Simulation summary

With r²SCAN, we obtain for the (100) surface of InRhO3 (space group Pnma) (5.4 Å film) a CBM depth below vacuum of 5.07 eV.
With AM05, we obtain for a (110) slab of HfV2O6 (space group C2/m) (9.7 Å thick) a magnetization M of 0.22 μB/atom.
With r²SCAN, we obtain for Pt substituting for Rh in YRh4Ge2 (space group P42/mnm) (1 in 16) a substitutional energy of -0.24 eV.
Calculations on chlorine at the sulfur position in Pb4SnSSe4 (space group R3m) (substitution level 1/4) with HSE yield a calculated maximum bandgap in the neighbourhood of the Fermi energy of 0.681 eV and a calculated energy gap between occupied and unoccupied states of 0.000 eV.
Calculations on a (101) slab of TiPd3Zn2 (space group P4/mmm) (11.0 Å thick) with HSE (remark: doubtful: it includes the strain energy of another functional's geometry) yield a specific surface energy of 1.66 J/m^2.
With HISS, we obtain for the (11-20) surface of KScS2 (space group R-3m) (5.7 Å film) a calculated minimum direct band gap of 3.124 eV.
With GGA-PBEsol, we obtain for a (10-10) slab of Mg2Ag3In (space group P-3m1) (12.2 Å thick) an E_vac − E_F of 3.76 eV.
Calculations on the neutral hydrogen interstitial in TlMnVBr6 (space group P312) (supercell of 27 atoms) with r²SCAN yield a maximum displacement of a host atom from its unrelaxed position of 0.700 Å.
Calculations on a (100) slab of MgMo2Si2 (space group P4/mbm) (9.9 Å thick) with GGA-PBEsol yield an electronic DOS in a window of about ±0.2 eV centered on the Fermi energy of 0.785 states/eV per atom.
With HSE, we obtain for carbon at the oxygen position in Y4In2O (space group P21/m) (substitution level 1/4) a substitutional energy of 6.35 eV.
With r2SCAN+D3(BJ)+SOC, we obtain for a (111) slab of ytterbium trialuminide (space group Pm-3m) (9.7 Å thick) (remark: doubtful: it includes the strain energy of another functional's geometry) a specific surface energy of 1.62 J/m^2.
With HSE, we obtain for Rb2MnHgCl6 (space group R-3) (remark: not the ground state) a magnetization M of 0.50 μB/atom.
Calculations on a (10-10) slab of Ru2RhAl3 (space group P-3m1) (18.2 Å thick) with HSE yield an electronic DOS in a window of about ±0.2 eV centered on the Fermi energy of 0.280 states/eV per atom.
With LDA, we obtain for a film, in (001) orientation, of MgAs2 (thickness ~8 Å, P replacing the outermost As atoms) a calculated band-gap energy of 0.87 eV.
Calculations on a (11-20) slab of In2GaPSb2 (space group P3m1) (6.5 Å thick) with GGA-PBEsol yield a specific surface energy of 0.52 J/m^2.
Calculations on iodine at the sulfur position in NaLiH2S2 (space group C2) (substitution level 1/8) with HSE (remark: doubtful: the result may have an error that comes from the set-up or the analysis) yield a highest spin magnetic moment among all atomic sites of 0.000 μB.